InGaSe2 (R3m), Cd substituting for Ga (site 1 of 2), 1 in 8 by r²SCAN+D3(BJ) → unit-cell parameter a 3.922 Å, c-axis length 48.74 Å, average distance from the dopant site to its 4 nearest neighbors 2.605 Å, ΔV/V (per-atom volumes) 0.431 %
Ga4Mn (R-3m), W-on-Mn substitution (W_Mn), 1 of 6 replaced by r²SCAN → near-Fermi-level density of states (DOS, window half-width ≈ 0.4 eV) 0.230 states/eV per atom, spin polarisation of the electronic states near the Fermi level 5.82 %, total magnetic moment per cell 1.165 μ_B, largest local magnetic moment (spin contribution) 1.977 μ_B
AsNi2O8P (Imm2) by r²SCAN (remark: doubtful: the gap is so narrow that the bands may be crossed or inverted) → calculated bandgap 0.14 eV
HfIr2Sc2 (P-3m1) by PET-OMAD-S (machine-learned potential) → ΔHf -0.84 eV atom⁻¹
ordered Mg0.5Zn0.5Se (I-42d) by PET-OMat-S (machine-learned potential) → ΔHf -0.97 eV atom⁻¹
MoN (P3m1), V substituting for Mo, 1 in 18 by HSEsol → near-Fermi-level density of states (DOS, window half-width ≈ 0.4 eV) 0.425 states/eV per atom
ClI2Rh (C2/m), nanosheet, 1 monolayer by HSE06+D3 → nearest-neighbor distance averaged over all atoms 2.502 Å, z_max − z_min of the atomic positions 2.989 Å, unit-cell parameter a 6.678 Å, unit-cell parameter b 11.11 Å
AsBiK6 (P-6m2), (11-20)-oriented surface, 8.9 Å thin film by HISS → ionization energy 2.73 eV